At the r²SCAN with HSE06 band edges level, an oxygen-site vacancy in rhombohedral CaY2ZrO6 [R3, #146] (Wyck. 9b, frac. coords. 0.06 0.67 0.27) (remark: further charges may be stable) shows a unpaired electrons (charge +2) of 0.00, a unpaired electrons (charge +1) of 1, a unpaired electrons (charge 0) of 0.00 and a unpaired electrons (charge -1) of 1.
According to r²SCAN with HSE06 band edges, Mg on Cu's site in delafossite CuScO2 [R-3m] has a unpaired electrons (charge +1) of 0.00, a unpaired electrons (charge 0) of 1 and a unpaired electrons (charge -1) of 0.00.